DFT results

Within rev-vdW-DF2, the CH₃OH adsorbate on Ru(0001) is found to have a minimum bond length from adsorbed-species oxygen to surface ruthenium of 2.25 Å, an internal C-H bond length of the adsorbate of 1.10 Å, an internal C-O bond length of the adsorbate of 1.45 Å and an internal O-H bond length of the adsorbate of 0.98 Å.